DFT results

When an In atom (bonded to 6 O; 3.66 Å from the defect) at an O vacancy holding one H (charge -1; as H on metal; the missing O was bonded to 1 In, 2 Ga and 1 Zn; nearest metals Ga at 1.8 Å, Ga at 2.1 Å, In at 2.3 Å, Zn at 2.4 Å and In at 3.7 Å) in amorphous InGaZnO4 is calculated with HSE06 on r2SCAN geometries (remark: such values missed their lab check, which had only other elements; a learned potential made the glass; metals trap two of the electrons, and in HSE06 such forms are almost never as stable as charge +1; the sign means little, as η is near 1), the ¹¹⁵In C_Q is 228 MHz.